Calculated properties

DFT-r2SCAN gives interstitial O next to Zr on the In site in bixbyite indium(III) oxide (charge -1, C1 symmetry, local vibrational mode: the 4th highest of 5, mostly of atoms other than the defect's O) (remark: its lab check passed, but had no case like this; may lie within the host's longitudinal optical band) a harmonic wavenumber shift Δν on substituting ¹⁸O for ¹⁶O at the defect's oxygen site of -3.0 1/cm. DFT-r2SCAN gives a vacant Ga site next to B on the Ga site in wurtzite gallium nitride (charge -2, C1 symmetry, local vibrational mode: the 5th highest of 5 found about its light atoms, mostly of atoms other than the defect's B, in a phonon gap) (remark: its lab check passed, but had no case like this; the defect has a further local mode, which wasn't calculated) a ¹¹B→¹⁰B isotope shift of the harmonic frequency for the defect's B atom of 1.6 1/cm and a harmonic ¹⁴N → ¹⁵N isotope shift for an N atom 1.59 Å from the defect B atom of -6.6 1/cm. DFT-r2SCAN predicts that Ti on the Mo site next to N on the S site in 2H-molybdenum disulphide (2H polytype, at the measured lattice, charge -1, Cs symmetry, local vibrational mode: the 5th highest of 5, mostly of atoms other than the defect's N, in a phonon gap) (remark: its lab check passed, but had no case like this) has an isotope shift of the harmonic wavenumber (³⁴S in place of ³²S at a nearby S) of -2.9 cm-1. DFT-r2SCAN gives C on O's site next to C on O's site in HfO2 [Pca21] (charge -2, at a 3-fold site of O and a 4-fold site of O, C1 symmetry, local vibrational mode: the highest of 2, mainly a stretch of C-C) (remark: its lab check passed, but had no case like this) a change in harmonic wavenumber when both of the defect's carbon-12 atoms are replaced by carbon-13 of -38.4 1/cm.